First-principles data

| Formula | Space group | Case | Theory | Result |
|---|---|---|---|---|
| tetragonal OsInGa2 | P-421m | temperature: 300, bands: hse06, carriers: holes, doping: 19 | AMSET without the carriers' screening of phonons (r²SCAN's bands fitted to HSE06's, with spin-orbit coupling) | S (AMSET, p = 10¹⁹ cm⁻³, T = 300 K) 327 uV/K; peak thermoelectric power factor (PF) for holes calculated with AMSET at room temperature 20.2 μW/(cm K²); doping-optimised p-type AMSET power factor along the most favourable axis at room temperature 27.4 μW/(cm K²); best-to-worst-axis S²σ ratio at room temperature from AMSET, at the hole concentration that maximises the best-axis S²σ 1.7; p-type zT_max at room temperature for an assumed κ_lat 0.48 |
| orthorhombic CdAs | Pbca | temperature: 300, bands: hse06, carriers: holes, doping: 19 | AMSET without the carriers' screening of phonons (r²SCAN's bands fitted to HSE06's, with spin-orbit coupling) | S (AMSET, p = 10¹⁹ cm⁻³, T = 300 K) 257 uV/K; peak thermoelectric power factor (PF) for holes calculated with AMSET at room temperature 15.0 μW/(cm K²); doping-optimised p-type AMSET power factor along the most favourable axis at room temperature 19.8 μW/(cm K²); best-to-worst-axis S²σ ratio at room temperature from AMSET, at the hole concentration that maximises the best-axis S²σ 1.8; p-type zT_max at room temperature for an assumed κ_lat 0.32 |
| sulvanite-type Cu3TaTe4 | - | temperature: 300, bands: hse06, carriers: holes, doping: 19 | AMSET without the carriers' screening of phonons (r²SCAN's bands fitted to HSE06's, with spin-orbit coupling) | S (AMSET, p = 10¹⁹ cm⁻³, T = 300 K) 261 uV/K |
| half-Heusler LuNiBi | - | temperature: 300, bands: hse06, carriers: holes, doping: 19 | AMSET without the carriers' screening of phonons (r²SCAN's bands fitted to HSE06's, with spin-orbit coupling) | S (AMSET, p = 10¹⁹ cm⁻³, T = 300 K) 146 uV/K; peak thermoelectric power factor (PF) for holes calculated with AMSET at room temperature 43.5 μW/(cm K²); doping-optimised p-type AMSET power factor along the most favourable axis at room temperature 43.5 μW/(cm K²); best-to-worst-axis S²σ ratio at room temperature from AMSET, at the hole concentration that maximises the best-axis S²σ 1.0; p-type zT_max at room temperature for an assumed κ_lat 0.49 |
| cubic TaCoGe | F-43m | temperature: 300, bands: hse06, carriers: holes, doping: 19 | AMSET without the carriers' screening of phonons (r²SCAN's bands fitted to HSE06's, with spin-orbit coupling) | S (AMSET, p = 10¹⁹ cm⁻³, T = 300 K) 445 uV/K; peak thermoelectric power factor (PF) for holes calculated with AMSET at room temperature 78.1 μW/(cm K²); doping-optimised p-type AMSET power factor along the most favourable axis at room temperature 78.1 μW/(cm K²); best-to-worst-axis S²σ ratio at room temperature from AMSET, at the hole concentration that maximises the best-axis S²σ 1.0; p-type zT_max at room temperature for an assumed κ_lat 1.16 |
| TiO2(B) | C2/m | temperature: 300, bands: hse06, carriers: holes, doping: 19 | AMSET (r²SCAN's bands fitted to HSE06's, without spin-orbit coupling) | S (AMSET, p = 10¹⁹ cm⁻³, T = 300 K) 517 uV/K; peak thermoelectric power factor (PF) for holes calculated with AMSET at room temperature 26.6 μW/(cm K²); doping-optimised p-type AMSET power factor along the most favourable axis at room temperature 38.8 μW/(cm K²); best-to-worst-axis S²σ ratio at room temperature from AMSET, at the hole concentration that maximises the best-axis S²σ 2.1; p-type zT_max at room temperature for an assumed κ_lat 0.59 |
| Cs3Sb2Br9 | P-3m1 | temperature: 300, bands: hse06, carriers: holes, doping: 19 | AMSET (r²SCAN's bands fitted to HSE06's, with spin-orbit coupling) | S (AMSET, p = 10¹⁹ cm⁻³, T = 300 K) 343 uV/K |
| rhombohedral Y3Au3BiSb3 | R3c | temperature: 300, bands: hse06, carriers: holes, doping: 19 | AMSET without the carriers' screening of phonons (r²SCAN's bands fitted to HSE06's, with spin-orbit coupling) | S (AMSET, p = 10¹⁹ cm⁻³, T = 300 K) 450 uV/K; peak thermoelectric power factor (PF) for holes calculated with AMSET at room temperature 52.3 μW/(cm K²); doping-optimised p-type AMSET power factor along the most favourable axis at room temperature 59.8 μW/(cm K²); best-to-worst-axis S²σ ratio at room temperature from AMSET, at the hole concentration that maximises the best-axis S²σ 1.2; p-type zT_max at room temperature for an assumed κ_lat 0.88 |
| tetragonal RbTlCu2O2 | P-4m2 | temperature: 300, bands: hse06, carriers: holes, doping: 19 | AMSET without the carriers' screening of phonons (r²SCAN's bands fitted to HSE06's, with spin-orbit coupling) | S (AMSET, p = 10¹⁹ cm⁻³, T = 300 K) 414 uV/K; peak thermoelectric power factor (PF) for holes calculated with AMSET at room temperature 2.9 μW/(cm K²); doping-optimised p-type AMSET power factor along the most favourable axis at room temperature 3.7 μW/(cm K²); best-to-worst-axis S²σ ratio at room temperature from AMSET, at the hole concentration that maximises the best-axis S²σ 3.3; p-type zT_max at room temperature for an assumed κ_lat 0.08 |
| trigonal BaTlBi | P3m1 | temperature: 300, bands: hse06, carriers: holes, doping: 19 | AMSET without the carriers' screening of phonons (r²SCAN's bands fitted to HSE06's, with spin-orbit coupling) | S (AMSET, p = 10¹⁹ cm⁻³, T = 300 K) 233 uV/K |
| half-Heusler ScPdBi | F-43m | temperature: 300, bands: hse06, carriers: holes, doping: 19 | AMSET without the carriers' screening of phonons (r²SCAN's bands fitted to HSE06's, with spin-orbit coupling) | S (AMSET, p = 10¹⁹ cm⁻³, T = 300 K) 248 uV/K; peak thermoelectric power factor (PF) for holes calculated with AMSET at room temperature 41.7 μW/(cm K²); doping-optimised p-type AMSET power factor along the most favourable axis at room temperature 41.7 μW/(cm K²); best-to-worst-axis S²σ ratio at room temperature from AMSET, at the hole concentration that maximises the best-axis S²σ 1.0; p-type zT_max at room temperature for an assumed κ_lat 0.74 |
| InAlSb2 | I-42d | temperature: 300, bands: hse06, carriers: holes, doping: 19 | AMSET without the carriers' screening of phonons (r²SCAN's bands fitted to HSE06's, with spin-orbit coupling) | S (AMSET, p = 10¹⁹ cm⁻³, T = 300 K) 239 uV/K; peak thermoelectric power factor (PF) for holes calculated with AMSET at room temperature 17.7 μW/(cm K²); doping-optimised p-type AMSET power factor along the most favourable axis at room temperature 17.9 μW/(cm K²); best-to-worst-axis S²σ ratio at room temperature from AMSET, at the hole concentration that maximises the best-axis S²σ 1.0; p-type zT_max at room temperature for an assumed κ_lat 0.41 |